Calculated properties

Compound; System; Method; Remark; Nuclear quadrupole coupling constant C_Q of ¹⁷O [MHz]
amorphous InGaZnO4 (cooled at 270 K/ps); "O atom (bonded to 1 In and 3 Zn; 3.92 Å from the defect) at an O vacancy (charge 0; the missing O was bonded to 1 In and 3 Zn; nearest metals In at 1.4 Å, Zn at 1.7 Å, Zn at 2.1 Å, Zn at 2.4 Å and Ga at 3.7 Å)"; HSE06 on r2SCAN geometries; "such values missed their lab check; a learned potential made the glass"; 2.85
amorphous In-Ga-Zn-O (In:Ga:Zn = 4:2:3); "O atom (bonded to 4 In; 3.37 Å from the defect) at an O vacancy holding one H (charge +1; as H on metal; the missing O was bonded to 3 In and 1 Zn; nearest metals In at 2.1 Å, In at 2.3 Å, Zn at 2.4 Å, In at 2.7 Å and Zn at 3.1 Å)"; LAK on r2SCAN geometries; "such values missed their lab check; a learned potential made the glass"; 2.44